[PBE0-D3(BJ)] gas-phase reaction GaCl(OH)2 → Ga(OH)2 + Cl: Ga-Cl distance to the leaving ligand in the reactant = 2.128 Å, total Wiberg-Mayer bond order to the leaving ligand = 0.94, relaxed force constant of the bond that breaks = 243 N/m, Bader charge on the leaving ligand in the reactant = -0.59 e, electronic dissociation energy to unrelaxed fragments = 421 kJ/mol